Simulation summary

With PET-OMat-S (machine-learned potential), we obtain for Ti4GePN2 (P-6m2) (remark: without LO-TO splitting) a highest zone-center phonon frequency of 537 cm⁻¹.

With optPBE-vdW, we obtain for trigonal SrSbBiO6 (P312, no. 149) (remark: without LO-TO splitting) a highest zone-center phonon frequency of 601 cm⁻¹.

With vdW-DF-cx, we obtain for LiVN2 (I-42d) (remark: without LO-TO splitting) a highest zone-center phonon frequency of 898 cm⁻¹.

Calculations on NiAs-type SnCu (P6_3/mmc, no. 194) (shear strain of +4.5% between the [0001] and [11-20] directions) with PBEsol (remark: without LO-TO splitting) yield a highest zone-center phonon frequency of 236 cm⁻¹.

With PBEsol, we obtain for CaAuF5 (P-1) (remark: without LO-TO splitting) a highest zone-center phonon frequency of 598 cm⁻¹.

Calculations on orthorhombic In4AlP4As (Imm2, no. 44) ((010) in-plane biaxial strain of -1.5%) with PET-OMAD-S (machine-learned potential) (remark: without LO-TO splitting) yield a highest zone-center phonon frequency of 407 cm⁻¹.

With r2SCAN, we obtain for monoclinic AlGa3TiO8 (Cm, no. 8) (remark: without LO-TO splitting) a highest zone-center phonon frequency of 816 cm⁻¹.

With HSE06+D3, we obtain for CuAu-ordered CuAlSe2 (P-4m2, no. 115) (uniaxially strained by -1.6% along [110]) (remark: doubtful: the cell may not be fully relaxed; without LO-TO splitting) a highest zone-center phonon frequency of 385 cm⁻¹.

With r2SCAN, we obtain for BaMgOPo (P63mc) (remark: without LO-TO splitting) a highest zone-center phonon frequency of 632 cm⁻¹.

Calculations on monoclinic Ca3Cd2As4 (C2/m, no. 12) with r2SCAN (remark: without LO-TO splitting) yield a highest zone-center phonon frequency of 225 cm⁻¹.

Calculations on tetragonal BaSiN2 (I-42d, no. 122) with SOGGA11 (remark: without LO-TO splitting) yield a highest zone-center phonon frequency of 1001 cm⁻¹.

Calculations on Zn2GeTe4 (I-42m) with HSE06 (remark: without LO-TO splitting) yield a highest zone-center phonon frequency of 234 cm⁻¹.